Calculated properties

formula	symmetry	method	result	experiment
tetragonal Y3Ni4B4C3	I4/mmm	r2SCAN+rVV10	ρ 6.05 g/cc; energy relative to competing phases 1 meV atom⁻¹; cohesive energy per atom 6.38 eV/atom; density of states at the Fermi level 0.28 per eV per atom	-
aluminate sodalite Cd4Al6O12Te	-	r²SCAN	ρ 4.28 g/cc; energy relative to competing phases -15 meV atom⁻¹; cohesive energy per atom 5.25 eV/atom	-
tetragonal Li2PdAs2	I4_1/amd	r²SCAN	ρ 5.58 g/cc; energy relative to competing phases 63 meV atom⁻¹; cohesive energy per atom 3.17 eV/atom; density of states at the Fermi level 0.20 per eV per atom	-
tetragonal LiSnSb	P4/nmm	r²SCAN	ρ 5.65 g/cc; cohesive energy per atom 2.74 eV/atom; density of states at the Fermi level 0.036 per eV per atom	-
NaBrO2	P21/c	r²SCAN	ρ 3.31 g/cc; energy relative to competing phases 331 meV atom⁻¹; cohesive energy per atom 2.61 eV/atom	-
Y2ONCl	I-4m2	r2SCAN+D4	ρ 4.16 g/cc	-
orthorhombic RbBiB2O6	Ama2	r²SCAN	ρ 4.79 g/cc; energy relative to competing phases 69 meV atom⁻¹; cohesive energy per atom 5.17 eV/atom	-
orthorhombic ZrNbSi	Pnma	r²SCAN	ρ 6.50 g/cc; energy relative to competing phases -51 meV atom⁻¹; cohesive energy per atom 6.41 eV/atom; density of states at the Fermi level 0.56 per eV per atom	-
I2O5	Cm	r²SCAN	ρ 4.32 g/cc; cohesive energy per atom 2.57 eV/atom	I2O5 (P21/c): density 4.98 g/cm³ (298 K)
rhombohedral KYTe2	R-3m	r2SCAN+rVV10	ρ 4.55 g/cc; energy relative to competing phases -161 meV atom⁻¹; cohesive energy per atom 4.23 eV/atom	-
rhombohedral Ba5SrC12O12N12	R3	r2SCAN+rVV10	ρ 3.74 g/cc; energy relative to competing phases 9 meV atom⁻¹; cohesive energy per atom 6.10 eV/atom	-
cubic calcium peroxide	Pa-3	r²SCAN	ρ 3.02 g/cc; cohesive energy per atom 4.68 eV/atom	CaO2 (I4/mmm): density 3.23 g/cm³
monoclinic lithium metathiogermanate	Cc	r²SCAN	ρ 2.49 g/cc; energy relative to competing phases -19 meV atom⁻¹; cohesive energy per atom 3.68 eV/atom	-
tetragonal KAlSiS4	I-4	r²SCAN	ρ 2.12 g/cc; cohesive energy per atom 4.16 eV/atom	-
rhombohedral PbIn2Te4	R-3m	r2SCAN+rVV10	ρ 6.98 g/cc; energy relative to competing phases 55 meV atom⁻¹; cohesive energy per atom 3.02 eV/atom; density of states at the Fermi level 0.08 per eV per atom	-
trigonal NaCa3N	P3m1	PBEsol	ρ 1.82 g/cc; density of states at the Fermi level 0.50 per eV per atom	-
monoclinic KGe2SbTe4	C2/m	r2SCAN+rVV10	ρ 5.33 g/cc; energy relative to competing phases 44 meV atom⁻¹; cohesive energy per atom 3.03 eV/atom	-
PbCl2-type barium chloride	-	r2SCAN+rVV10	ρ 3.99 g/cc; energy relative to competing phases -1479 meV atom⁻¹; cohesive energy per atom 4.65 eV/atom	density 3.9 g/cm³ (298 K), cohesive energy 1282 kJ/mol (298 K, enthalpy of atomisation at 298.15 K)
monoclinic TiO(SeO4)	P2_1/c	r2SCAN+rVV10	ρ 3.82 g/cc; cohesive energy per atom 4.89 eV/atom	-
rhombohedral SmSI	R-3m	vdW-DF-cx	ρ 5.32 g/cc; energy relative to competing phases 19 meV atom⁻¹	density 5.27 g/cm³ (rhombohedral, X-ray density)
cubic LiPt2	Fd-3m	r²SCAN	ρ 13.14 g/cc; energy relative to competing phases 74 meV atom⁻¹; cohesive energy per atom 4.78 eV/atom; density of states at the Fermi level 0.35 per eV per atom	-
tetragonal BaZn8S9	P-4m2	r²SCAN	ρ 4.28 g/cc; energy relative to competing phases 27 meV atom⁻¹; cohesive energy per atom 3.35 eV/atom	-
orthorhombic Hg4ZrCl5	Cmmm	r2SCAN+D4	ρ 5.91 g/cc; energy relative to competing phases 56 meV atom⁻¹; density of states at the Fermi level 0.08 per eV per atom	-
triclinic Li4MoO5	P-1	r²SCAN	ρ 3.85 g/cc; energy relative to competing phases 11 meV atom⁻¹; cohesive energy per atom 4.90 eV/atom	-